Within r²SCAN+rVV10, Rb3Tl3CaCl8 (R-3m) is found to have a conduction-band density-of-states effective mass of 0.73 m_0, a NC (300 K) of 1.6e+19 cm^-3, an energy of the next conduction band above the lowest one of 0.22 eV, an effective hole mass of 2.1 m_0, a density-of-states mass md* for holes of 6.6 m_0 and an effective density of states at the valence band edge at room temperature of 4.2e+20 cm^-3.
Sr6Pd2Zn (P-31m) was studied in r²SCAN, where its formation energy equals -0.31 eV/atom.